At the r2SCAN+rVV10 level, brannerite-type magnesium metavanadate (C2/m) shows a rms displacement at 298 K (Mg, a) of 0.084 Å, a rms displacement at 298 K (Mg, b) of 0.080 Å, a rms displacement at 298 K (Mg, c) of 0.104 Å, a rms displacement at 298 K (V, a) of 0.085 Å, a rms displacement at 298 K (V, b) of 0.066 Å and a rms displacement at 298 K (V, c) of 0.092 Å. At the DFT-r2SCAN level, ordered Mg$_{0.25}$Zn$_{0.75}$O (Pmn2$_1$) shows a rms displacement at 298 K (O, a) of 0.082 Å, a rms displacement at 298 K (O, b) of 0.082 Å and a rms displacement at 298 K (O, c) of 0.087 Å. According to DFT-r2SCAN, Zn2SnSiAs4 (I-42m) has a rms displacement at 298 K (As, c) of 0.087 Å and a rms displacement at 298 K (As, perpendicular to c) of 0.090 Å. At the DFT-r2SCAN level, ZnPtIrO6 (P-31c) shows a rms displacement at 298 K (O, c) of 0.088 Å and a rms displacement at 298 K (O, perpendicular to c) of 0.075 Å. At the r2SCAN+U level, ZnCoGeO$_4$ (P4$_1$22) shows a rms displacement at 298 K (O, c) of 0.070 Å and a rms displacement at 298 K (O, perpendicular to c) of 0.068 Å. According to r2SCAN+U, manganese zirconium tin oxide (Mn$_2$ZrSnO$_6$) (R3) has a rms displacement at 298 K (O, c) of 0.085 Å and a rms displacement at 298 K (O, perpendicular to c) of 0.076 Å. At the r2SCAN+rVV10 level, RbAuBr$_2$Cl$_2$ (C2/c) shows a rms displacement at 298 K (Rb, a) of 0.190 Å, a rms displacement at 298 K (Rb, b) of 0.175 Å, a rms displacement at 298 K (Rb, c) of 0.195 Å, a rms displacement at 298 K (Au, a) of 0.167 Å, a rms displacement at 298 K (Au, b) of 0.136 Å and a rms displacement at 298 K (Au, c) of 0.132 Å. According to r2SCAN+rVV10, scandium iodide (R$\bar{3}$) has a rms displacement at 298 K (Sc, c) of 0.144 Å, a rms displacement at 298 K (Sc, perpendicular to c) of 0.126 Å, a rms displacement at 298 K (I, c) of 0.148 Å and a rms displacement at 298 K (I, perpendicular to c) of 0.143 Å. At the DFT-r2SCAN level, Cu$_3$AsSe$_4$ (I$\bar{4}$2m) shows a rms displacement at 298 K (Cu, c) of 0.129 Å, a rms displacement at 298 K (Cu, perpendicular to c) of 0.127 Å, a rms displacement at 298 K (As, c) of 0.094 Å, a rms displacement at 298 K (As, perpendicular to c) of 0.096 Å, a rms displacement at 298 K (Se, c) of 0.105 Å and a rms displacement at 298 K (Se, perpendicular to c) of 0.105 Å. According to DFT-r2SCAN, barium bismuth magnesium fluoride (BaBiMgF$_7$) (P2$_1$/c) has a rms displacement at 298 K (Mg, a) of 0.109 Å, a rms displacement at 298 K (Mg, b) of 0.098 Å, a rms displacement at 298 K (Mg, c) of 0.096 Å, a rms displacement at 298 K (F, a) of 0.149 Å, a rms displacement at 298 K (F, b) of 0.136 Å and a rms displacement at 298 K (F, c) of 0.136 Å. According to DFT-r2SCAN, Li$_2$AlO(BO$_3$) (P2$_1$/c) has a rms displacement at 298 K (B, a) of 0.084 Å, a rms displacement at 298 K (B, b) of 0.078 Å, a rms displacement at 298 K (B, c) of 0.081 Å, a rms displacement at 298 K (O, a) of 0.101 Å, a rms displacement at 298 K (O, b) of 0.086 Å and a rms displacement at 298 K (O, c) of 0.095 Å. According to DFT-r2SCAN, gamma-zinc orthophosphate (P2$_1$/c) has a rms displacement at 298 K (O, a) of 0.103 Å, a rms displacement at 298 K (O, b) of 0.101 Å and a rms displacement at 298 K (O, c) of 0.107 Å.